At the r²SCAN level, the 24 Ga atoms in InGaZnO4 (amorphous, low density, 5.53 g/cm³) (melt-quench model no. 3, without defects) (remark: not checked against measurements; a learned potential made the glass) shows a standard deviation over atoms of the initial-state Ga 1s shift of 0.26 eV, a lowest initial-state Ga 1s binding-energy shift (relative to their mean) of -0.68 eV and a highest initial-state Ga 1s binding-energy shift (relative to their mean) of 0.46 eV.